DFT results

compound	case	functional	remark	result
a-Al<sub>2</sub>O<sub>3</sub> (7.2 OH/nm²)	MoO2Cl2 adsorbed on a full inhibitor layer of pivalic acid (bound by tBuCOOH + OH* → C5H9O2* + H2O; 3.6 per nm²), less one molecule per cell,, A = 1.11 nm² per cell	transition-state theory on ωB97M-V//r2SCAN+rVV10	not checked against measurements; one patch of a glass that a learned potential made; the slab has a lower form; with estimated vibrations	E<sub>a</sub>(molecular desorption, 400 °C) in the Arrhenius rate law 0.97 eV; decadic logarithm of the molecular desorption rate constant in s⁻¹ at 250 °C 7.9; decadic logarithm of the molecular desorption rate constant in s⁻¹ at 400 °C 10.0; decadic logarithm of the molecular desorption rate constant in s⁻¹ at 550 °C 11.3
a-SiO<sub>2</sub> (4.1 OH/nm²)	RuO4 adsorbed on a full inhibitor layer of benzotriazole (bound by benzotriazole + OH* → C6H4N3* + H2O; 2.1 per nm²), A = 1.45 nm² per cell	transition-state theory on r2SCAN+rVV10	not checked against measurements; one patch of a glass that a learned potential made; the slab has a lower form; with estimated vibrations	E<sub>a</sub>(molecular desorption, 250 °C) in the Arrhenius rate law 0.53 eV; log10 of the desorption prefactor of the molecularly adsorbed species in s⁻¹ at 250 °C 15.4; decadic logarithm of the molecular desorption rate constant in s⁻¹ at 150 °C 9.1; decadic logarithm of the molecular desorption rate constant in s⁻¹ at 250 °C 10.3; decadic logarithm of the molecular desorption rate constant in s⁻¹ at 350 °C 11.1
amorphous Si<sub>3</sub>N<sub>4</sub> with 4.3×10¹⁴ cm⁻² NH<sub>2</sub> and 4.3×10¹⁴ cm⁻² NH	HfI4 adsorbed on a full inhibitor layer of acetic acid (bound by AcOH + NH2* → C2H3O2* + NH3; 4.3 per nm²), A = 1.16 nm² per cell	transition-state theory on rev-vdW-DF2//r2SCAN+rVV10	not checked against measurements; one patch of a glass that a learned potential made; the slab has a lower form; with estimated vibrations	E<sub>a</sub>(molecular desorption, 250 °C) in the Arrhenius rate law 1.08 eV; decadic logarithm of the molecular desorption rate constant in s⁻¹ at 150 °C 6.3; decadic logarithm of the molecular desorption rate constant in s⁻¹ at 250 °C 8.8; decadic logarithm of the molecular desorption rate constant in s⁻¹ at 350 °C 10.5
W(110) (clean surface)	(cyclopentadienyl)tris(dimethylamido)hafnium adsorbed on a full inhibitor layer of thiophene (bound by thiophene → C4H4S*; 2.7 per nm²), less one molecule per cell,, A = 1.48 nm² per cell	transition-state theory on optB88-vdW//r2SCAN+rVV10	not checked against measurements; its electronic state is in doubt; with estimated vibrations	E<sub>a</sub>(molecular desorption, 250 °C) in the Arrhenius rate law 1.03 eV; decadic logarithm of the molecular desorption rate constant in s⁻¹ at 150 °C 6.8; decadic logarithm of the molecular desorption rate constant in s⁻¹ at 250 °C 9.1; decadic logarithm of the molecular desorption rate constant in s⁻¹ at 350 °C 10.7